DFT results

According to BEEF-vdW on rescaled rev-vdW-DF2 geometries, Al-terminated θ-CuAl2(001) with one Cu atom 3.5 Å below the surface replaced by Ti (remark: the same calculation in rev-vdW-DF2 missed its lab check on pure metals) has a substitutional formation energy E_form (Ti supplied by solid titanium, Cu removed to solid copper) of 1.20 eV. According to BEEF-vdW on rescaled rev-vdW-DF2 geometries, substitutional Cl at the Mo site 1.7 Å below the Si-terminated (10-11) surface of hexagonal MoSi2 (Cl relaxes off the site) (remark: the same calculation in rev-vdW-DF2 missed its lab check on pure metals; a host atom moved far off its site; metastable, as a structure with a displaced host atom lies lower) has an E_sub (Cl from HCl(g) − ½H2(g), Mo to Mo(s)) of 2.02 eV. According to RPBE on rescaled rev-vdW-DF2 geometries, substitutional Cl at a top-layer Al site of the Al-terminated RuAl(100) surface (remark: the same calculation in rev-vdW-DF2 missed its lab check on pure metals; metastable, as the impurity lies over 1 eV lower away from the site) has an E_sub (Cl from HCl(g) − ½H2(g), Al to Al(s)) of 2.70 eV and a ΔE_seg (this site minus the equivalent site at 5.8 Å depth) of -2.73 eV. At the r2SCAN+rVV10 on rescaled rev-vdW-DF2 geometries level, F in place of one Al atom 4.2 Å below the Al/Ni-terminated NiAl(110) surface (F relaxes off the site) (remark: the same calculation in rev-vdW-DF2 missed its lab check on pure metals) shows an E_sub (F from HF(g) − ½H2(g), Al to Al(s)) of 3.75 eV.